First-principles data

An O atom (bonded to 4 Zn; 2.93 Å from the defect) at interstitial H (charge -1; as H on metal; nearest metals Zn at 1.7 Å, Zn at 1.8 Å, Zn at 2.2 Å, Zn at 2.7 Å and Zn at 2.9 Å) in amorphous mixed oxide of indium, gallium and zinc in the atomic proportions 1:1:4 was studied in LAK on r2SCAN geometries (remark: such values missed their lab check; a learned potential made the glass; usually not the lowest form at this charge), where its quadrupole coupling C_Q of ¹⁷O equals 3.56 MHz.
Within HSE06 on r2SCAN geometries, an O atom (bonded to 3 In; 3.52 Å from the defect) at an O vacancy (charge +2; the missing O was bonded to 3 In; nearest metals In at 2.1 Å, In at 2.1 Å, In at 2.3 Å, In at 3.5 Å and In at 3.6 Å) in amorphous In$_2$O$_3$ (remark: such values missed their lab check; a learned potential made the glass; includes a lasting rearrangement of the glass) is found to have a quadrupole coupling C_Q of ¹⁷O of 4.90 MHz.
Within HSE06 on r2SCAN geometries, an O atom (bonded to 2 In and 2 Ga at 1.93 to 2.27 Å) in amorphous mixed oxide of indium, gallium and zinc in the atomic proportions 3:1:1 (non-defective cell, melt-quench realization 1) (remark: such values missed their lab check; a learned potential made the glass) is found to have a quadrupole coupling C_Q of ¹⁷O of 2.78 MHz.
An O atom (bonded to 4 In; to 3 In without the defect; 2.67 Å from the defect) at an O vacancy holding one H (charge +1; as H on metal; the missing O was bonded to 4 In; nearest metals In at 2.0 Å, In at 2.1 Å, In at 2.2 Å, In at 2.8 Å and In at 3.7 Å) in amorphous In-Ga-Zn oxide (In:Ga:Zn = 4:1:1) was studied in r2SCAN (remark: such values missed their lab check; a learned potential made the glass), where its quadrupole coupling C_Q of ¹⁷O equals -2.64 MHz and its field-gradient asymmetry η equals 0.60.
An O atom (bonded to 2 In and 2 Zn; to 2 In and 1 Zn without the defect; 3.90 Å from the defect) at interstitial H (charge -1; as a hydroxyl; nearest metals Ga at 2.4 Å, Zn at 2.5 Å, In at 2.6 Å, Zn at 2.7 Å and Ga at 3.1 Å) in amorphous In-Ga-Zn oxide (In:Ga:Zn = 2:1:1) was studied in r2SCAN (remark: such values missed their lab check; a learned potential made the glass; metals trap two of the electrons, and in HSE06 such forms are almost never as stable as charge +1; includes a lasting rearrangement of the glass), where its quadrupole coupling C_Q of ¹⁷O equals 3.80 MHz and its field-gradient asymmetry η equals 0.81.
An O atom (bonded to 2 In and 2 Zn; 3.26 Å from the defect) at interstitial H (charge -1; as a hydroxyl; nearest metals Zn at 2.3 Å, Zn at 2.4 Å, Zn at 2.4 Å, Zn at 2.5 Å and In at 2.8 Å) in amorphous In-Zn-O with In:Zn = 1:5 was studied in HSE06 on r2SCAN geometries (remark: such values missed their lab check; a learned potential made the glass; it may ionize in a larger cell; metals trap two of the electrons, and in HSE06 such forms are almost never as stable as charge +1), where its quadrupole coupling C_Q of ¹⁷O equals 3.27 MHz.
An O atom (bonded to 2 Ga and 1 Zn; 3.10 Å from the defect) at interstitial H (charge -1; as H on metal; nearest metals Zn at 1.7 Å, In at 2.0 Å, Zn at 2.4 Å, Ga at 3.2 Å and In at 3.2 Å) in amorphous mixed oxide of indium, gallium and zinc in the atomic proportions 4:2:3 was studied in r2SCAN (remark: such values missed their lab check; a learned potential made the glass; usually not the lowest form at this charge; the sign means little, as η is near 1), where its quadrupole coupling C_Q of ¹⁷O equals 4.82 MHz and its field-gradient asymmetry η equals 0.97.
Within r2SCAN, an O atom (bonded to 3 In; 3.08 Å from the defect) at an O vacancy holding one H (charge +1; as H on metal; the missing O was bonded to 3 In and 1 Zn; nearest metals In at 2.0 Å, In at 2.2 Å, Zn at 2.2 Å, In at 2.7 Å and In at 3.5 Å) in amorphous mixed oxide of indium, gallium and zinc in the atomic proportions 5:1:3 (remark: such values missed their lab check; a learned potential made the glass; the sign means little, as η is near 1) is found to have a quadrupole coupling C_Q of ¹⁷O of -2.74 MHz and a field-gradient asymmetry η of 0.91.
Within LAK on r2SCAN geometries, an O atom (bonded to 1 In, 1 Ga and 2 Zn; 2.81 Å from the defect) at interstitial H (charge +1; as a hydroxyl; nearest metals Zn at 2.5 Å, Zn at 2.6 Å, In at 2.7 Å, Zn at 2.9 Å and Zn at 3.0 Å) in amorphous InGaZnO$_4$ quenched at 3 K/ps (remark: such values missed their lab check; a learned potential made the glass) is found to have a quadrupole coupling C_Q of ¹⁷O of -1.95 MHz.
An O atom (bonded to 2 Ga and 1 Zn at 1.84 to 1.99 Å) in amorphous mixed oxide of indium, gallium and zinc in the atomic proportions 1:3:2 (non-defective cell, melt-quench realization 7) was studied in LAK on r2SCAN geometries (remark: such values missed their lab check; a learned potential made the glass), where its quadrupole coupling C_Q of ¹⁷O equals 5.05 MHz.
Within LAK on r2SCAN geometries, an O atom (bonded to 2 In and 1 Ga; 1.73 Å from the defect) at interstitial H (charge +1; as a hydroxyl; nearest metals Ga at 2.3 Å, Ga at 2.4 Å, Ga at 2.5 Å, In at 3.1 Å and In at 3.2 Å) in amorphous In-Ga oxide (In:Ga = 1:5) (remark: such values missed their lab check; a learned potential made the glass) is found to have a quadrupole coupling C_Q of ¹⁷O of -4.18 MHz.
Within LAK on r2SCAN geometries, an O atom (bonded to 2 In and 1 Ga; 3.22 Å from the defect) at an O vacancy (charge 0; the missing O was bonded to 2 In and 1 Ga; nearest metals In at 1.6 Å, In at 1.8 Å, Ga at 2.2 Å, Ga at 3.6 Å and Ga at 3.7 Å) in amorphous In-Ga-O with In:Ga = 1:1 (remark: such values missed their lab check; a learned potential made the glass) is found to have a quadrupole coupling C_Q of ¹⁷O of 4.42 MHz.
Within HSE06 on r2SCAN geometries, an O atom (bonded to 1 In, 1 Ga and 2 Zn; 3.51 Å from the defect) at interstitial H (charge +1; as a hydroxyl; nearest metals Ga at 2.3 Å, Ga at 2.3 Å, Zn at 2.4 Å, Zn at 2.5 Å and In at 2.6 Å) in amorphous mixed oxide of indium, gallium and zinc in the atomic proportions 2:2:1 (remark: such values missed their lab check; a learned potential made the glass; includes a lasting rearrangement of the glass) is found to have a quadrupole coupling C_Q of ¹⁷O of 2.55 MHz.
Within r2SCAN, an O atom (bonded to 3 Ga; 3.65 Å from the defect) at an O vacancy (charge 0; the missing O was bonded to 3 Ga; nearest metals Ga at 1.3 Å, Ga at 1.7 Å, Ga at 3.0 Å, Ga at 3.2 Å and Ga at 3.3 Å) in amorphous Ga2O3 (remark: such values missed their lab check; a learned potential made the glass; includes a lasting rearrangement of the glass) is found to have a quadrupole coupling C_Q of ¹⁷O of 5.95 MHz and a field-gradient asymmetry η of 0.10.
Within HSE06 on r2SCAN geometries, an O atom (neighbours Ga at 1.83 Å (which has 4 O), Zn at 1.90 Å (3 O), Zn at 2.01 Å (4 O); 2.82 Å from the defect) at an O vacancy (charge 0; the missing O was bonded to 1 Ga and 3 Zn; nearest metals Zn at 1.5 Å, Ga at 1.7 Å, Zn at 2.0 Å, Zn at 3.1 Å and Zn at 3.2 Å) in amorphous Ga-Zn-O with Ga:Zn = 1:2 (remark: such values missed their lab check; a learned potential made the glass) is found to have a quadrupole coupling C_Q of ¹⁷O of 4.22 MHz and a field-gradient asymmetry η of 0.05.
Within r2SCAN, an O atom (bonded to 2 In and 2 Zn; 3.30 Å from the defect) at an O vacancy (charge +2; the missing O was bonded to 1 In, 1 Ga and 2 Zn; nearest metals Zn at 2.0 Å, Zn at 2.3 Å, In at 2.6 Å, Ga at 2.6 Å and In at 3.3 Å) in amorphous mixed oxide of indium, gallium and zinc in the atomic proportions 3:1:2 (remark: such values missed their lab check; a learned potential made the glass; the sign means little, as η is near 1) is found to have a quadrupole coupling C_Q of ¹⁷O of 1.23 MHz and a field-gradient asymmetry η of 0.90.
An O atom (bonded to 2 In, 1 Ga and 1 Zn at 1.82 to 2.34 Å) in amorphous mixed oxide of indium, gallium and zinc in the atomic proportions 3:2:1 (non-defective cell, melt-quench realization 1) was studied in HSE06 on r2SCAN geometries (remark: such values missed their lab check; a learned potential made the glass), where its quadrupole coupling C_Q of ¹⁷O equals -3.22 MHz.
An O atom (bonded to 4 In; to 3 In without the defect; 2.94 Å from the defect) at interstitial H (charge -1; as a hydroxyl; nearest metals In at 2.6 Å, In at 2.7 Å, In at 2.7 Å, Zn at 2.9 Å and Zn at 3.1 Å) in amorphous In-Zn-O with In:Zn = 1:1 was studied in r2SCAN (remark: such values missed their lab check; a learned potential made the glass; metals trap two of the electrons, and in HSE06 such forms are almost never as stable as charge +1; includes a lasting rearrangement of the glass), where its quadrupole coupling C_Q of ¹⁷O equals -2.65 MHz and its field-gradient asymmetry η equals 0.36.
An O atom (bonded to 4 In; 3.53 Å from the defect) at an O vacancy holding two H (charge +2; as one H on metal and a hydroxyl; the missing O was bonded to 2 In, 1 Ga and 1 Zn; nearest metals In at 2.1 Å, Zn at 2.2 Å, In at 2.2 Å, Ga at 2.4 Å and Ga at 3.7 Å) in amorphous mixed oxide of indium, gallium and zinc in the atomic proportions 10:1:1 was studied in LAK on r2SCAN geometries (remark: such values missed their lab check; a learned potential made the glass), where its quadrupole coupling C_Q of ¹⁷O equals 2.54 MHz.
An O atom (bonded to 3 In at 2.05 to 2.13 Å) in amorphous In-Ga oxide (In:Ga = 3:1) (defect-free, quenched sample 2) was studied in HSE06 on r2SCAN geometries (remark: such values missed their lab check; a learned potential made the glass), where its quadrupole coupling C_Q of ¹⁷O equals 2.47 MHz.
An O atom (bonded to 3 Ga; 3.26 Å from the defect) at interstitial H (charge -1; as H on metal; nearest metals In at 1.9 Å, In at 1.9 Å, Ga at 2.7 Å, Ga at 2.8 Å and Ga at 3.3 Å) in amorphous In-Ga-O with In:Ga = 1:2 was studied in LAK on r2SCAN geometries (remark: such values missed their lab check; a learned potential made the glass; usually not the lowest form at this charge), where its quadrupole coupling C_Q of ¹⁷O equals 6.42 MHz.
An O atom (bonded to 2 Ga and 1 Zn at 1.84 to 2.02 Å) in amorphous Ga-Zn-O with Ga:Zn = 2:1 (non-defective cell, melt-quench realization 1) was studied in r2SCAN (remark: such values missed their lab check; a learned potential made the glass), where its quadrupole coupling C_Q of ¹⁷O equals 5.05 MHz and its field-gradient asymmetry η equals 0.12.
Within HSE06 on r2SCAN geometries, an O atom (bonded to 1 In, 1 Ga and 2 Zn; 2.89 Å from the defect) at an O vacancy holding two H (charge +2; as one H on metal and a hydroxyl; the missing O was bonded to 1 Ga and 3 Zn; nearest metals Ga at 1.8 Å, Zn at 2.1 Å, Zn at 2.3 Å, Zn at 2.8 Å and Zn at 3.3 Å) in amorphous mixed oxide of indium, gallium and zinc in the atomic proportions 1:3:6 (remark: such values missed their lab check; a learned potential made the glass; the structure isn't a minimum in HSE06) is found to have a quadrupole coupling C_Q of ¹⁷O of 3.03 MHz.